Computed values

With revPBE, we obtain for tetragonal SrSnP(100) surface (P4/nmm, no. 129) (thickness t = 6.5 Å) a DOS near EF (about ±0.2 eV) of 0.237 states/eV per atom.
With DFT-PBEsol, we obtain for orthorhombic FeCoPtNi (Pmm2, no. 25) a DOS near EF (about ±0.2 eV) of 1.023 states/eV per atom, an average vF of 2.774 10⁵ m/s, a spin polarisation in the vicinity of the Fermi level of -60.30 % and a max. atomic spin moment ms of 2.749 μ_B.
Calculations on the (111) surface of Cr (Im-3m) (5.7 Å film) with WC (remark: doubtful) yield a DOS near EF (about ±0.2 eV) of 1.150 states/eV per atom.
With PW91, we obtain for the (111) surface of L12 MnPt3 (Pm-3m) (11.2 Å film) (remark: doubtful) a DOS near EF (about ±0.2 eV) of 0.851 states/eV per atom.
Calculations on rhombohedral CoNiGeSi3(11-20) surface (R3m, no. 160) (thickness t = 7.6 Å) with DFT-r2SCAN yield a DOS near EF (about ±0.2 eV) of 0.406 states/eV per atom.
Calculations on fluorite-type CoSi2(111) surface (Fm-3m, no. 225) (thickness t = 6.1 Å) with DFT-PBE yield a DOS near EF (about ±0.2 eV) of 0.556 states/eV per atom.
With DFT-PBEsol, we obtain for a (100)-oriented film of TiSi (ca. 10 Å thick, outermost silicon exchanged for carbon) a DOS near EF (about ±0.2 eV) of 0.509 states/eV per atom.
With WC, we obtain for tetragonal MoGeSi(110) surface (I4mm, no. 107) (thickness t = 11.6 Å) a DOS near EF (about ±0.2 eV) of 0.551 states/eV per atom.